First-principles data

Within DFT (PBE), rhombohedral CdMnSeTe (space group #160) (remark: not the ground state; doubtful) is found to have a conduction-band effective mass of 0.74 m0.
A 2D form of monoclinic AgSbBr₄ (space group #10) (1-layer) was studied in PBE+D3(BJ), where its conduction-band effective mass equals 0.44 m0.